Calculations on Ba$_{2}$Se$_{3}$ (space group P$\bar{1}$, triclinic) with r²SCANh yield a computed band gap of 2.0 eV.
With PBEsol, we obtain for Nb$_{3}$Si$_{2}$ (space group P4/mbm, tetragonal) (+1.6% biaxial strain in the (100) plane) a density of states N(E) averaged over approximately E$_{F}$ ± 0.2 eV of 0.685 states/eV per atom, an elastic strain energy of 8.259 meV atom⁻¹ and an average in-plane stress (tensile positive) of 5.669 GPa.